Computed values

orthorhombic SrPdCd4 (112) surface (Cmcm) / r²SCAN / work function 3.5 eV
rhombohedral ScFeCo2 (10-11) surface (R-3m) / r²SCAN / work function 3.3 eV
hexagonal Zr4AlN2 (10-10) surface (P6_3/mmc) / r²SCAN / work function 3.6 eV
antiperovskite MgCo3C (Pm-3m), (110) surface / r²SCAN / work function 4.3 eV
PbLa3I3 (I4132), (100) surface / r²SCAN / work function 3.0 eV
orthorhombic Y3In5 (112) surface (Cmcm) / r²SCAN / work function 4.0 eV
Zr3AuS (Cmcm), (130) surface / r²SCAN+rVV10 / work function 3.9 eV
HfTa2N4 (Cmcm), (001) surface / r²SCAN / work function 3.7 eV
orthorhombic Zr3AlN (011) surface (Cmcm) / r²SCAN / work function 3.6 eV
tetragonal Nb4NiGa (112) surface (P4/mcc), spin-paired calculation / r²SCAN / work function 4.2 eV
orthorhombic Co6Ge2Si (120) surface (Amm2) / r²SCAN / work function 4.4 eV
orthorhombic LaNi2Si (150) surface (Cmcm), spin-paired calculation / r²SCAN / work function 3.5 eV
La2Co (C2/m), (20-1) surface, no spin / r²SCAN+rVV10 / work function 2.9 eV
hexagonal MnFeGa (21-30) surface (P6_3/mmc) / r²SCAN / work function 4.5 eV
orthorhombic CaMgAl (110) surface (Imma) / r²SCAN / work function 3.2 eV
monoclinic Nb2NiAs (001) surface (P2_1/m), spin-paired calculation / r²SCAN / work function 3.4 eV